Computed values

[DFT-HSE06] ZnSiO3 (space group Ibam), Cu substituting for Si, 1 in 8 (remark: doubtful: it includes the strain energy of another functional's geometry): ΔE_sub = 11.3 eV